{"compound": "non-plasma ALD of iridium on (111)-oriented iridium with NH3 dosed after each (MeCp)Ir(CHD) pulse", "system": "doses: 10 Pa for 2 s then 100 Pa for 10 s, with 5 s purges, chd: 1,3-cyclohexadiene", "method": "a mean-field microkinetic model on optB88-vdW//rev-vdW-DF2 (worse than guessing on published processes)", "remark": "this model missed its lab check; the model has no sink for the precursor's carbon, so any that stays limits growth; no growth of Ir, with solid C favoured; that may be false, as this functional puts deposition too far uphill", "net Ir GPC at 100 °C [atoms/nm²]": 0.00, "net Ir GPC at 200 °C [atoms/nm²]": 0.00, "net Ir GPC at 300 °C [atoms/nm²]": 0.020}
{"compound": "thermal IrSi ALD on IrSi(011) (Si termination, b < a < c) with Ir(CH2CHCH2)3 precursor followed by Si2H6 co-reactant", "system": "doses: 10 Pa for 2 s then 100 Pa for 10 s, with 5 s purges", "method": "a mean-field microkinetic model on RPBE//rev-vdW-DF2 (worse than guessing on published processes)", "remark": "this model missed its lab check; growth from the precursor alone may be false; the model has no sink for the precursor's carbon, so any that stays limits growth; no growth of IrSi; that may be false, as this functional puts deposition too far uphill", "net Ir GPC at 100 °C [atoms/nm²]": 0.00, "net Si GPC at 100 °C [atoms/nm²]": 0.00, "net Ir GPC at 200 °C [atoms/nm²]": 0.00, "net Si GPC at 200 °C [atoms/nm²]": 0.00, "net Ir GPC at 300 °C [atoms/nm²]": 0.00, "net Si GPC at 300 °C [atoms/nm²]": 0.00}